| compound | space group | system | functional | remark | result |
|---|---|---|---|---|---|
| rutile GeO$_2$ | P4$_2$/mnm, tetragonal | Ir$_{\mathrm{Ge}}$ defect | DFT (r2SCAN) | the spin is unsure | number of unpaired spins in charge state +2 1; number of unpaired spins in charge state +1 2; number of unpaired spins in charge state 0 1; number of unpaired spins in charge state -1 0.0; Ir local moment for q = +2 (PAW sphere) 0.49 μ_B; Ir local moment for q = +1 (PAW sphere) 1.09 μ_B |
| zinc-blende CdS | - | Bi$_{\mathrm{S}}$ defect | DFT (r2SCAN) | the spin is unsure | number of unpaired spins in charge state +5 0.0; number of unpaired spins in charge state +3 0.0; number of unpaired spins in charge state +1 2; number of unpaired spins in charge state 0 1; number of unpaired spins in charge state -1 0.0; Bi local moment for q = +1 (PAW sphere) 0.89 μ_B |